Formula, Symmetry, Theory, Electronic DOS in a window of about ±0.4 eV centered on the Fermi energy [states/eV per atom]
Sr7In3O2, P2/m, vdW-DF, 0.468